Computed values

[r2SCAN] tetragonal Nb5GaSb2 in No. 140, Sb-121 Mossbauer data: isomeric shift of Sb referred to InSb = 2.69 mm/s, Sb Mössbauer quadrupole coupling constant e²qQ = -6.17 mm/s, electric field gradient (EFG) V_zz at antimony nuclei = 14.1 ×10²¹ V/m², asymmetry parameter η of the Sb EFG tensor = 0.35
[r2SCAN+rVV10] rhombohedral RbTaCl6 in No. 166: V/N = 27.8 Å³/atom
[r2SCAN+rVV10] rhombohedral niobium disulphide (NbS2) in No. 166: DOS at E_F = 0.64 per eV per atom
[r2SCAN shifted to the HSE06 gap] triclinic Rb2U3O8(TeO3)2 in No. 2: refractive index (589 nm, 9° from c) = 1.85, n(589 nm) at 47° from the b axis = 1.92, real part of the refractive index at 589 nm with the electric field 35° off the a axis = 1.96
[HSE06] rhombohedral Tl2PbPo2 in No. 166: calculated direct band gap = 0.92 eV, calculated E_gap with SO coupling = 0.00 eV
[r2SCAN+U] Ruddlesden-Popper Sr3Mn2O7: ab-plane effective electron mass = 0.28 mₑ
[r2SCAN] orthorhombic LaY2Pd2AgIn3 in No. 38: ratio of absorption cross-section to particle volume for a small sphere suspended in water at wavelengths of 400 to 700 nm = 17 μm²/μm³, ratio of absorption cross-section to particle volume for a small sphere suspended in water at wavelengths of 700 to 1350 nm = 4.8 μm²/μm³
[r2SCAN] BaSnV2O8 in P-3: band gap pressure coefficient = -15.8 meV/GPa, calculated band gap volume deformation potential = 0.40 eV, calculated rate of change of the minimum vertical gap with the natural logarithm of volume = -1.48 eV, B = 25.3 GPa
[r2SCAN] orthorhombic Zr3Pd3Zn2Al in No. 38: electron occupation of the 3p subshell per aluminum atom = 2.5, E_F-referenced center of mass of the occupied Al 3p partial DOS = -2.82 eV
[r2SCAN+rVV10] orthorhombic Cs2MgTiTe4 in No. 70: electron occupation of the 5p subshell per tellurium atom = 4.9, tellurium 5p band centre (filled states only, valence band top at zero) = -1.63 eV
[r2SCAN] Hf3VIn2C2 in P3m1: average QTAIM atomic volume of Hf = 14.0 Å3, average QTAIM atomic volume of V = 11.0 Å3, average QTAIM atomic volume of In = 26.5 Å3, average QTAIM atomic volume of C = 13.6 Å3
[r2SCAN+U] triclinic vanadyl difluoride (VOF2) in No. 1: elastic stiffness C45 = -0.7 GPa, elastic stiffness C46 = 1.0 GPa, elastic stiffness C56 = -28.1 GPa